Simulation summary

With DFT (LDA), we obtain for Hf0.5Zr0.5O2 (polar orthorhombic, No. 29) doped with La and Ta on 6.25% and 6.25% of the cation sites respectively (uniform cation-plane-crossing switching path through Pbcm (oxygen crosses), (001) film, ε_biax = -2%, one quasirandom Hf14Zr14La2Ta2O64 cell) (remark: not checked against measurements) a ΔE_sw (switching barrier) of 123.1 meV per formula unit, an energy of the switched state referenced to the as-built state, dopants staying on the same sites of -0.4 meV per formula unit and a spontaneous polarization P_s (half the switched charge along c) of 68.8 μC cm⁻². With HSE06 on r2SCAN+rVV10 geometries, we obtain for a Janus monolayer of SnS-type Ge2STe with the GeS half above and the GeTe half below (optimized from a polar starting geometry) (remark: not checked against measurements; another form is lower than the polar one) a VBM w.r.t. upper vacuum, at 0.83 ΓX from Γ of -4.612 eV and an Y-point conduction-band minimum (CBM) measured from the upper-surface vacuum level of -3.212 eV. Calculations on the band of the antisymmetric C-H stretch of CH3 bonded to N (the higher in wavenumber of 2 such; 2 modes per cell) at the reacting site after the step SiMe3(NMe2) → SiMe3* + NMe2* on GaAs(110) (bare) (cell area 1.4 nm²) with r2SCAN+rVV10 (remark: not checked against measurements; the product may have lower forms) yield an IR intensity per cell with the field normal to the surface of 6.6 km/mol. Calculations on an O atom (neighbours In at 2.05 Å (which has 5 O), In at 2.10 Å (5 O), In at 2.15 Å (5 O)) in amorphous InGaZnO4 (defect-free, quenched sample 4, 1 eV broadening, energy scale calibrated to ZnO's measured peak) with LAK with a full core hole on r2SCAN geometries (remark: such values missed their lab check; a learned potential made the glass) yield an E_peak (O K-edge XAS, peak 5 of 5) of 543.7 eV. With DFT-HSE06, we obtain for substitutional Hf on the Si site next to the Cu interstitial in alpha-quartz silica (charge 0, spin 1/2, about C1 symmetry, nucleus: Cu with 2 O at 2.14 to 2.17 Å and 1 Hf at 2.61 Å, part of the defect and with the most spin) (remark: transition-metal guests' couplings missed their lab check; this charge is never the stable one; the orbital term is left out, and may be large) a dipolar ⁶³Cu hyperfine coupling A_dip (A∥ = A_iso + 2A_dip) of 26.6 MHz. With RPBE, we obtain for Ti-for-Ni substitution at the CSL interface of NiAl(110) and 3C-SiC(111) (Si-terminated) (one impurity atom per 1.16 nm², near-coincidence match of 10:14 surface cells, in-plane rotation 10.9°, misfit accommodated by straining SiC 1.4% and -0.6%) (remark: not checked against measurements; an idealized interface, with no sites tried inside the SiC) a segregation energy at the most stable site, relative to a substitutional site in bulk NiAl (negative = favorable segregation) of -2.14 eV. With DFT-HSE06, we obtain for Ge on La's site next to interstitial O in hexagonal La2O3 (P-3m1) (charge +2, spin 1/2, about C1 symmetry, nucleus: La with 7 O at 2.31 to 2.72 Å, 3.64 Å from the atom with the most spin) (remark: the isotropic part lacks core polarization) a ¹³⁹La isotropic hyperfine coupling constant of 12.5 MHz and an anisotropic ¹³⁹La hyperfine coupling constant b (A∥ = a + 2b) of 8.41 MHz. With PBEsol ΔSCF on r2SCAN+rVV10 geometries, we obtain for an S atom (bonded to O and Al of the surface) of adsorbed atomic S on bare (0001) surface of α-Al2O3 (coverage = 0.73/nm2) (remark: its lab check passed, but had no case like this; less sure, as electrons probably drifted into a level that the hole pulls down) a S 2p3/2 binding energy (referenced to the vacuum level of the adsorbate-free surface, calibrated to one measured line) of 167.71 eV. Calculations on hexagonal vanadium disilicide (VSi2) (P6222, hexagonal) (C40 crystal, stretched in the [2-1-10] direction, cell otherwise free to relax) with DFT-r2SCAN (remark: run without spin, though a magnetic state lies lower at the highest stress) yield a volume change at 15% tensile strain of 11.6 %, a volume change at 17.5% tensile strain of 13.4 %, a volume change at 20% tensile strain of 15.1 % and a volume change at 22.5% tensile strain of 16.8 %. With DFT-r2SCAN, we obtain for substitutional Bi on the C site in hexagonal molybdenum monocarbide (MoC) (P-6m2, hexagonal) a Bi Bader charge of -0.03 e, a Bi site moment, m(Bi) of 0 Bohr magnetons, a V_rel of 21.9 Å^3, a d_min(Bi-Mo) of 2.45 angstrom and a d_min(Bi-C) of 2.85 angstrom. With DFT-r2SCAN, we obtain for Al on Hf's site next to Sr on Hf's site in HfZrO4 (Pc) (polar orthorhombic phase, Hf and Zr in alternate (001) planes, charge -3) a net Bader charge of one oxygen atom located 1.2 Å from the centre of the defect of -1.44 e, a net Bader charge of one oxygen atom located 1.8 Å from the centre of the defect of -1.45 e, a net Bader charge of one oxygen atom located 2.3 Å from the centre of the defect of -1.45 e, a net Bader charge of one oxygen atom located 2.7 Å from the centre of the defect of -1.33 e, a net Bader charge of one oxygen atom located 2.8 Å from the centre of the defect of -1.31 e and a q_Bader(O) for one atom 2.9 Å from the defect center (lower of 2 distinct values at this distance) of -1.39 e. Calculations on the dissociation of adsorbed CH3OH into adsorbed CH2OH and H on (CH3)3CN-precovered Mo(321) (3.0 (CH3)3CN per nm²) (surface cell area 1.67 nm²) with RPBE//rev-vdW-DF2 (remark: the layer has a lower arrangement that the search missed; the layer rearranges into a higher form than its reference, and a lower one may exist; the search may have missed a lower arrangement of the layer; the clean surface's cell may differ in width) yield a ΔE_TS relative to the clean surface (gas-phase reference for both) of 0.96 eV. Calculations on the 17 O atoms (those within 4 Å of the defect) at an O vacancy holding two H (charge 0; as two H on metals; the missing O was bonded to 2 In and 2 Ga; nearest metals Ga at 2.2 Å, Ga at 2.2 Å, In at 2.3 Å, In at 2.8 Å and In at 3.4 Å) in amorphous In-Ga oxide (In:Ga = 1:1) with DFT-r2SCAN (remark: not checked against measurements; a learned potential made the glass) yield a mean initial-state ΔE_B(O 1s) relative to the same atoms with no defect of 0.02 eV. Calculations on a single Al adatom on the W(100) surface with RPBE (remark: the same calculation in r2SCAN+rVV10 missed its lab check on barriers) yield a lowest-barrier direction's hop activation energy of 1.272 eV, a second-lowest directional hopping barrier for surface diffusion of 1.565 eV and an E_a for exchange with a surface atom of 1.743 eV. Calculations on substitutional Cu on the Zn site next to substitutional Na on the Zn site in zinc oxide (ZnO) (charge -1, Cs symmetry, atom: the defect's Na, with 4 O as neighbours) with PBEsol at r2SCAN's lattice yield an Einstein frequency along the stiffest axis (all other atoms fixed) of 269 cm^-1. Calculations on an O atom (bonded to 1 Ga and 3 Zn; 3.42 Å from the defect) at an O vacancy (charge +2; the missing O was bonded to 1 Ga and 2 Zn; nearest metals Zn at 2.3 Å, Zn at 2.4 Å, Ga at 2.5 Å, Zn at 2.9 Å and Ga at 3.0 Å) in amorphous In-Ga-Zn oxide (In:Ga:Zn = 1:3:6) with HSE06 on r2SCAN geometries (remark: such values missed their lab check; a learned potential made the glass; the sign means little, as η is near 1) yield a ¹⁷O quadrupolar coupling constant C_Q of -3.07 MHz.